Simulation summary

Within DD-RSH-CAM, interstitial Ru in HfO2 (Pca21) (remark: a lower state may be missing; a charge may not be stable; this method missed its lab check on levels) is found to have a zero-phonon line for hole capture in charge state +1 of 4.41 eV, a structural relaxation energy after a defect of charge +1 captures a hole of 1.98 eV, a mean energy of the phonons coupled to hole capture by a centre of charge +1 of 50 meV, a lower bound on the Huang–Rhys factor S for hole capture in charge state +1 of 39.4, a classical barrier ΔEb for non-radiative hole capture in the +1 charge state of 0.75 eV and a peak photon energy emitted if hole capture by the +1 charge state is radiative of 2.44 eV. H atom adsorbed on Mo(321) at a C precoverage of 7.2 nm⁻² (1.11 nm² cell) was studied in rev-vdW-DF2 (remark: this method missed its lab check on clean surfaces; the surface itself rearranges), where its energy of formation from H2(g) equals -0.62 eV and its change in E_ads with respect to the pristine surface (positive = less strongly bound) equals 0.15 eV. Within r²SCAN, an O atom (bonded to 3 In and 1 Ga; 2.98 Å from the defect) at an O vacancy holding one H (charge +1; as H on metal; the missing O was bonded to 1 In and 2 Ga; nearest metals Ga at 1.8 Å, In at 2.3 Å, Ga at 2.7 Å, In at 3.6 Å and In at 3.6 Å) in amorphous multicomponent oxide with In, Ga and Zn cations in a mole ratio of 4:1:1 (remark: not checked against measurements; a learned potential made the glass; without the cell's charged background, about 0.2 eV higher per unit of positive charge; with the core hole its sign may differ) is found to have an initial-state O 1s core-level binding energy shift relative to the O average in the defect-free film of 0.26 eV and a change in the atom's initial-state O 1s binding energy on introducing the defect of 0.05 eV. Within r²SCAN+rVV10, the reaction HF(g) → F(surface) + 1/2 H2(g) on F-covered NiAl(110) at a coverage of 26.0 F atoms/nm², starting from the clean surface (0.92 nm² cell) (remark: this method missed its lab check; a rebuilt layer, which a real surface needn't reach) is found to have an average reaction energy from zero to this coverage of -1.69 eV. SrHfO3 in its perovskite form ((001) film at +3% biaxial strain, space group Pnma, pseudocubic axes a ≤ b, single domain at 0 K and fixed strain) was studied in r²SCAN+rVV10 with PBEsol's Born charges and ε∞ (remark: not checked against measurements), where its ⟨εs⟩ equals 45.2, its static out-of-plane permittivity equals 25.4, its static εr (E ∥ a) equals 55.2, its static permittivity εb equals 55.2 and its static εr along c equals 25.4. Within PBE0-D3(BJ)//ωB97X-D3(BJ), H⁻ formation from gaseous HONO by electron-induced ion-pair dissociation, leaving NO2⁺ (parent molecule: nitrous acid) (remark: not checked against measurements) is found to have a thermochemical threshold at 0 K of 12.14 eV. Au on Mg's site in MgO (Fm-3m) (charge +1, 2 unpaired electrons, no free-carrier scattering, 1e20 defects/cm³) was studied in HSE06 (partly with r²SCAN force constants) + T-matrix and Boltzmann transport (remark: the same calculation in r2SCAN missed its lab check on dopants that give free carriers; the defect's scattering is probably a little low; leaves out scattering by the defect's spin or reorientation), where its lattice contribution to the thermal conductivity at 200 K equals 50.4 W/mK, its lattice contribution to the thermal conductivity at 400 K equals 29.4 W/mK and its lattice contribution to the thermal conductivity at 600 K equals 19.9 W/mK. A B-on-C substitution neighboring a F-on-C substitution in 4H-SiC (P63mc, #186) (4H polytype, charge +2, on the C site with 4 Si at 1.89 Å and the C site with 4 Si at 1.88 to 1.90 Å, atom: Si with 2 C at 1.82 to 1.83 Å and 1 B at 1.84 Å, 1.8 Å from the defect) was studied in PBEsol ΔSCF on r²SCAN geometries (remark: such values missed their lab check; the frozen core may make Si's shifts 10 to 20% too large), where its silicon 2p core-electron binding energy minus its value at the same site in the defect-free lattice equals 0.55 eV and its Si 2p core-level binding energy shift relative to the average over Si sites in the perfect crystal equals 0.53 eV. Within RPBE on r²SCAN geometries, [010](101) slip in TiSi (titanium silicide) (Pnma, #62) (between atomic planes 1.02 Å apart, axes b < c < a) (remark: not checked against measurements) is found to have an unstable SFE with both in-plane and out-of-plane relaxation of 1829 mJ/m². Within RPBE ΔSCF on r²SCAN+rVV10 geometries, a C atom (bonded to O and W; C-O 1.15 Å, C-W 2.01 Å; one of 2 alike) of intact adsorbed W(CO)6 on pristine C54 TiSi2(001) (coverage 0.64 per nm²) (remark: its lab check passed, but had no case like this; the thin slab distorts; the surface is metastable, as it has a lower form; at best metastable, as a reacted form is lower) is found to have a BE(C 1s) relative to the Fermi edge with single-line experimental calibration of 285.71 eV. Within ωB97M-V/SMD//B3LYP-D4, the third transition state in the aqueous cleavage of the Si-N bond of Si(OH)3-N(SiH3)2 (a cluster model of silicon nitride) by F⁻ with NH4⁺ (3 further explicit waters, etchant at 1 mol/L, its parts already together, associative path; at this point: Si-N breaks and H transfer) is found to have a Si-N Wiberg bond order (bond to the leaving group) of 0.21, an IAO net charge q(Si) of the central atom of 1.93 e and an IAO partial charge of the leaving nitrogen atom of -1.13 e. Within rev-vdW-DF2, Cl loss from adsorbed MoO(NH2)Cl4 to give MoO(NH2)Cl3* and Cl* on β-Mo2N(001) with Mo/N termination (remark: this method missed its lab check) is found to have a reaction barrier measured from the adsorbed reactant of 0.07 eV. Within PBE0-D3(BJ)/SMD//B3LYP-D4, the reaction H2O + In(OH)2(NH2)(H2O) → NH3 + In(OH)3(H2O) in aqueous solution (undissociated molecules at 1 mol/L in pure water, no explicit solvent) (remark: checked against only a few measurements) is found to have a change in Gibbs energy on reaction at 25 °C of 36.9 kJ mol⁻¹. the gas-phase reaction [Zn(NEtMe)2]2 → 2 Zn(NEtMe)2 was studied in r²SCAN-D4//PBE0-D3(BJ) (remark: not checked against measurements), where its dissociation enthalpy at 298 K equals 158.6 kJ mol⁻¹. the gas-phase reaction Al(CH3CH(CH3)O)(CH3)2 → Al(CH3)2 + CH3CH(CH3)O was studied in rev-vdW-DF2//PBE0-D3(BJ) (remark: not checked against measurements), where its ΔH_298K of reaction equals 466.5 kJ mol⁻¹. Pt adatoms on Pt(111) (1.29 nm² cell) was studied in rev-vdW-DF2 (remark: not checked against measurements; lies above a mixture of thinner and denser layers in rev-vdW-DF2), where its mean formation energy per adsorbate under Pt-rich conditions (μ_Pt of the bulk solid) at 2.3 nm⁻² equals 0.82 eV, its mean formation energy per adsorbate under Pt-rich conditions (μ_Pt of the bulk solid) at 4.7 nm⁻² equals 0.62 eV, its mean formation energy per adsorbate under Pt-rich conditions (μ_Pt of the bulk solid) at 7.0 nm⁻² equals 0.45 eV, its mean formation energy per adsorbate under Pt-rich conditions (μ_Pt of the bulk solid) at 9.3 nm⁻² equals 0.32 eV and its mean formation energy per adsorbate under Pt-rich conditions (μ_Pt of the bulk solid) at 11.7 nm⁻² equals 0.20 eV. Within r²SCAN+rVV10, La_Ga at the 180° domain wall parallel to (21-30) in hexagonal wurtzite GaN (an IDB* with a kink every 2½ cells, whose step moves those kinks, charge 0, one defect per 87 Å² of wall) (remark: not checked against measurements) is found to have an energy barrier for the DW to step through the point defect, easy direction of motion of 0.806 eV, a harder-direction activation barrier for a domain-wall step across the defect of 0.833 eV, an overall DW propagation barrier across the defect site (easier direction) of 1.341 eV, a highest overall energy barrier for domain-wall motion past the defect in the harder direction of 1.434 eV and a domain-wall motion barrier without the defect, for the same wall area of 1.138 eV. Within ωB97M-V//ωB97X-D3(BJ), gaseous Re(OH)4 (name: tetrahydroxorhenium) (remark: not checked against measurements; a ground state's spin is unsure) is found to have an adiabatic electron affinity of 1.70 eV and an anion VDE of 2.19 eV. Within transition-state theory with Eckart tunneling on r²SCAN-D4//ωB97X-D3(BJ), the gas-phase ligand-exchange reaction SnCl4 + Si2H6 → SnHCl3 + SiH3SiH2Cl (remark: not checked against measurements) is found to have a log10 k at 100 °C (high-pressure limit, k in cm³ molecule⁻¹ s⁻¹) of -30.0, a log10 k at 200 °C (high-pressure limit, k in cm³ molecule⁻¹ s⁻¹) of -26.6, a log10 k at 300 °C (high-pressure limit, k in cm³ molecule⁻¹ s⁻¹) of -24.3 and a log10 k at 400 °C (high-pressure limit, k in cm³ molecule⁻¹ s⁻¹) of -22.7. Within r²SCAN, Nb-site Ag at the energy barrier top for 1/2[1-11] shear on (110) in Nb (Im-3m, #229) (remark: not checked against measurements) is found to have an E_seg at the site nearest the fault plane, negative for binding of 0.111 eV, an E_seg at the most stable site near the fault, negative for binding of 0.074 eV and a Δγ per 1% of sites (dilute random solution estimate) of 14.4 mJ/m². Within r²SCAN on r²SCAN+rVV10 geometries, a Cl atom (bonded to Ta; Cl-Ta 2.26 Å) of intact adsorbed TaCl5 on (101) surface of α-cristobalite SiO2 bearing 2.4 trimethylsiloxy and 2.4 OH groups per square nanometer (coverage 0.61 per nm²) (remark: one of several forms of this termination) is found to have a ground-state Bader charge of Cl of -0.48 e, a Bader charge on Cl in the core-hole state, including the charge of the hole of 0.12 e and an extra electrons in the adsorbate's Bader volumes with the core hole relative to the ground state (overestimate of charge transfer) of 0.13. Within DD-r²SCAN, a substitutional Hg impurity in diamond (C) (net spin 1 μB at charge -1 and 0 μB at charge -2) is found to have a configuration coordinate displacement ΔQ for the -1/-2 transition of 0.85 amu^½ Å and a max. atomic displacement, -1/-2 of 0.05 Å. Interstitial H in TiN (Fm-3m) (another low site, H next to 1 N, 1.00 Å from the nearest ideal N site) was studied in r²SCAN (remark: rough, from a coarse k-mesh), where its defect relaxation volume equals 4.5 Å^3. A Ga atom (bonded to 4 O; 3.74 Å from the defect) at interstitial H (charge -1; as a hydroxyl; nearest metals Zn at 2.3 Å, Ga at 2.3 Å, Ga at 2.5 Å, Ga at 3.2 Å and Zn at 3.3 Å) in gallium zinc oxide (amorphous, 1 Ga per 1 Zn) was studied in HSE06 on r²SCAN geometries (remark: such values missed their lab check; a learned potential made the glass; it may ionize in a larger cell; metals trap two of the electrons, and in HSE06 such forms are almost never as stable as charge +1; includes a lasting rearrangement of the glass), where its ⁷¹Ga quadrupolar coupling constant C_Q equals 21.8 MHz. Within r²SCAN + T-matrix and Boltzmann transport, a vanadium-on-Ga substitution in zinc-blende GaAs (F-43m, #216) (neutral, 2 unpaired electrons) (remark: this method missed its lab check; leaves out scattering by the defect's spin or reorientation) is found to have a phonon thermal conductivity at 300 K and a defect density of 1 × 10¹⁷ cm⁻³ of 42.6 W/mK, a 300 K lattice thermal conductivity at a defect density of 1E18 cm-3 of 42.4 W/mK, a lattice thermal conductivity κl (300 K, 1e19 defects/cm³) of 41.3 W/mK, a lattice contribution to the thermal conductivity at 300 K with 1 × 10²⁰ defects per cm³ of 33.8 W/mK and a phonon thermal conductivity at 300 K and a defect density of 1 × 10²¹ cm⁻³ of 17.3 W/mK. SrAuCd (Pnma) (r2SCAN structure, axes b < a < c) was studied in HSE06, where its Fermi velocity averaged over the Fermi surface equals 7.10 ×10⁵ m/s. An O atom (neighbours In at 2.05 Å (which has 5 O), In at 2.06 Å (5 O), In at 2.14 Å (5 O); 2.54 Å from the defect) at an O vacancy holding one H (charge -1; as H on metal; the missing O was bonded to 3 In and 1 Zn; nearest metals In at 1.9 Å, In at 2.2 Å, In at 2.2 Å, In at 2.4 Å and Zn at 2.9 Å) in amorphous multicomponent oxide with In, Ga and Zn cations in a mole ratio of 4:2:3 was studied in LAK ΔSCF on r²SCAN geometries (remark: not checked against measurements; a learned potential made the glass; it may ionize in a larger cell; metals trap two of the electrons, and in HSE06 such forms are almost never as stable as charge +1; without the cell's charged background, about 0.2 eV higher per unit of positive charge), where its core-electron binding energy shift ΔCEBE of O 1s from the O mean in the defect-free film equals -1.75 eV. Within ωB97X-D3(BJ), the gas-phase reaction Si(CH3)3(NHSi(CH3)3) + cyclo[OSiH2OSiH2] → Si(CH3)3(NHSiH2OSiH2OSi(CH3)3) (second reactant: a molecular model of a siloxane ring of two Si; surface modeled: silica) is found to have a S(TS) − S(separated reactants) at 298 K and 1 bar on the singlet spin surface of -208.5 J/(mol K) and a ZPVE term in the enthalpy barrier for the singlet channel with respect to infinitely separated reactants of 13.7 kJ mol⁻¹. Within RPBE on rescaled r²SCAN geometries, the Mo-H pair (Mo on Al's site and interstitial H) in Al (Fm-3m) (108-site supercell) (remark: not checked against measurements; takes r2SCAN's k-mesh correction, which is too large for this functional) is found to have a maximum binding energy among the configurations examined (attraction positive) of 0.172 eV. Within a mean-field microkinetic model on rev-vdW-DF2 (worse than guessing on published processes), thermal atomic layer deposition of RuAl on Al-terminated RuAl(100) using Ru3(CO)12 followed by Al(CH3CH(CH2)CH3)3 (doses: 10 Pa for 2 s then 100 Pa for 10 s, with 5 s purges) (remark: this model missed its lab check; growth from the precursor alone may be false; the model has no sink for the precursor's carbon, so any that stays limits growth; unlimited, CVD-like growth from an endless supply of gas, off the film's composition, with solid C favoured; the co-reactant alone keeps depositing its own metal) is found to have a net Al growth per cycle at 400 °C of 770000 atoms/nm² and a net Ru growth per cycle at 400 °C of 0.16 atoms/nm². Within GGA-PBEsol, the band of the rock of NH2 bonded to Si (one mode per cell) at the reacting site after the step NH3(g) → NH2* + H* (at two bonded surface atoms (bare Si and bare Si)) on Si(110) with adsorbed H covering the rest of the surface (1.3 nm² cell) (remark: not checked against measurements; the product may have lower forms; rough, from few k-points) is found to have an in-plane IR intensity per cell (x + y) of 140 km/mol. a neutral Al atom interacting with a neutral Ni atom in vacuum (lowest electronic state found, spin-unrestricted) was studied in scalar-relativistic r²SCAN, where its ⟨S**2⟩ at r = 1.1 Å equals 0.76, its ⟨S**2⟩ at r = 1.2 Å equals 0.77, its ⟨S**2⟩ at r = 1.3 Å equals 0.77, its ⟨S**2⟩ at r = 1.4 Å equals 0.77, its ⟨S**2⟩ at r = 1.5 Å equals 0.77 and its ⟨S**2⟩ at r = 1.6 Å equals 0.76.